SnHfGe4Si2O16 (C2/m, No. 12) by GGA-PBEsol → mean distance from Sn to its 6 nearest neighbours 2.043 Å, mean distance from Hf to its 6 nearest neighbours 2.035 Å
ZnCdSnMgO4 (Pmmm, No. 47) by GGA-PBEsol → mean distance from Sn to its 6 nearest neighbours 2.311 Å
Sn3SiO8 (P2/m, No. 10) by GGA-PBE → mean distance from Sn to its 6 nearest neighbours 2.074 Å
MgSn2ZnO4 (Cmmm) by r²SCAN → mean distance from Sn to its 6 nearest neighbours 2.457 Å
SnGe2O6 (C2/c, No. 15) by r²SCAN → mean distance from Sn to its 6 nearest neighbours 2.076 Å
Ge2SnSiO8 (P-1, No. 2) by GGA-PBE → mean distance from Sn to its 6 nearest neighbours 2.049 Å